Simulation summary

4H-SiC (P63mc) with As on 2.08% of the Si sites (1.0×10²¹ cm⁻³), periodic array of neutral dopants, site beside 4 C (quasi-cubic), at the undoped r2SCAN lattice, site symmetry 3m, no spin-orbit coupling; r2SCAN (remark: the same calculation in HSE06 missed its lab check; another form is close in energy, and other methods may prefer it); Fermi level relative to the valence band maximum 2.896 eV; optical m* for n-type carriers 0.452 m0; unscreened Drude plasma energy 1.75 eV
solid In2(tmeda)(Me)6, molecular solid, P21/c, 2 f.u. per primitive cell, assumed isostructural with the gallium analogue; rev-vdW-DF2 (remark: this method missed its lab check on differences between like compounds; the real compound may be bridged, and far less volatile; this functional's sublimation energies depend on the pseudopotentials); sublimation energy excluding zero-point and thermal contributions 122.0 kJ/mol; enthalpy change on sublimation at 298 K 115.3 kJ/mol; rigid-molecule static sublimation energy (in-crystal molecular geometry) 143.6 kJ/mol; ΔE_relax (isolated molecule, crystal geometry → optimized geometry) -21.6 kJ/mol
bilayer of α-In2Se3-type Ga2Se3 (fourfold side down) on α-In2Se3-type Ga2Se3 (fourfold side up) in AcBbA CbBaC stacking, stacking listed bottom to top, anions in uppercase; optB86b-vdW (remark: not checked against measurements); interlayer shear frequency ωS in the rigid-layer model 13.2 1/cm; wavenumber of the rigid-layer breathing mode 21.9 1/cm
gas-phase reaction InMe2(OiPr) + NH3 → InMe(NH2)(OiPr) + CH4; transition-state theory on r2SCAN-D4//PBE0-D3(BJ) (remark: not checked against measurements; the barrier from the reactants' complex may be much higher); common logarithm of the pseudo-unimolecular rate constant in s⁻¹ at 200 °C with the co-reactant at 100 Pa -5.9; common logarithm of the pseudo-unimolecular rate constant in s⁻¹ at 300 °C with the co-reactant at 100 Pa -4.5; common logarithm of the pseudo-unimolecular rate constant in s⁻¹ at 400 °C with the co-reactant at 100 Pa -3.5
clean GaN(10-10), reaction B(C2H5)3(g) → B(C2H5)2* + C2H5* (dissociative adsorption; B(C2H5)2 goes to the N atom and C2H5 to the Ga atom) at two top atoms that surface each other across a trough (bare Ga and bare N), 1.32 nm² cell; RPBE//r2SCAN+rVV10 (remark: r2SCAN+rVV10 missed its lab check on barriers); energy barrier measured from the adsorbed state 0.60 eV; apparent activation energy (TS relative to the separated reactants) 0.84 eV; backward reaction barrier 0.98 eV; Ea,overall (largest energy increase from any state to a later one) 0.84 eV
single Cu atom adsorbed at the B step edge (triangular microfacet) of Ru(0001); RPBE (remark: the same calculation in r2SCAN+rVV10 missed its lab check on metal adatoms); step-foot adsorption energy, E_ads = E(slab+atom) − E(slab) − E(atom) -3.166 eV
bare RuAl(110), I atom (bonded to Hf, and to 2 Ru of the surface; one of 2 alike) of intact adsorbed HfI4, coverage 1.00 per nm²; r2SCAN+rVV10 (remark: partly dissociated, with a bond stretched by over 18%); r(I-Hf) 2.96 Å; shortest I–Ru bond length to the surface 2.86 Å; I-Ru bond length to surface (max) 2.92 Å; height h above the top non-H atom of the adsorbate-free slab 2.6 Å
an N dangling bond (backed by two Si) near the interface of Si4O5N2 on Si(001), 4.6 Å into the amorphous Si4O5N2 from interface 2, total charge 0, reaction: N-H + H′2 → N-H′ + HH′; r2SCAN + harmonic transition-state theory (remark: one path at one site in one model; the reactants have a lower arrangement; only H's modes are counted; no tunnelling; not checked against measurements); H/D KIE for the forward step at 125 °C 3.6; H/D KIE for the forward step at 400 °C 2.7